Calculated properties

Q: What does MACE-MPA-0 (machine-learned potential) give for the (001) face of TiTa2Si6 (space group #21) (13.1 Å slab)?
A: The E_surf is 1.98 J m⁻².

Task: estimate the DFT-PBEsol result for the (110) surface of Ru2Co3Si5 (space group P4/mmm) (8.1 Å film).
Answer: E_surf 1.34 J m⁻²

Task: estimate the DFT-PBE result for the (11-20) face of Ge5Si2C (space group #156) (3.8 Å slab) (remark: doubtful: it includes the strain energy of another functional's geometry).
Answer: E_surf 0.64 J m⁻²

Q: What does DFT-PBE give for the (11-20) face of ordered Ga0.5Al0.5As (space group #156) (4.0 Å slab) (remark: doubtful: it includes the strain energy of another functional's geometry)?
A: The E_surf is 0.48 J m⁻².